Computed values

crystal & space group & theory & result \\
\hline
GeHf5N8 & Pm & PET-MAD-S 1.6 (machine-learned potential) & polycrystalline shear modulus in the Voigt-Reuss-Hill approximation 40.62 GPa; Young's modulus E in the Hill approximation 109.4 GPa; VRH Poisson's ratio 0.346; aggregate compressional wave velocity V_P 4.536 km/s; transverse sound velocity v_t of the polycrystalline aggregate 2.200 km/s; θ_D from the mean sound velocity 297.0 K \\
Ga₃B₃As₂Sb₄ & Cm & PBE+D3(BJ) & calculated energy band gap 0.00 eV \\